[DFT-r2SCAN] InGaZnO4 (amorphous, quench rate = 270 K/ps), In atom (with a share of the trapped electrons; neighbours O at 2.14, 2.20, 2.23 and 2.23 Å; nearest metal Zn at 2.58 Å; 1.97 Å from the defect) at an O vacancy holding one H (charge -1; as H on metal; the missing O was bonded to 1 In, 1 Ga and 1 Zn; nearest metals Zn at 1.6 Å, In at 2.0 Å, Ga at 2.5 Å, Zn at 3.1 Å and Zn at 3.5 Å) (remark: a learned potential made the glass; it may ionize in a larger cell; metals trap two of the electrons, and in HSE06 such forms are almost never as stable as charge +1; includes a lasting rearrangement of the glass): sphere-projected s population difference for the same atom (defective minus defect-free) = 0.10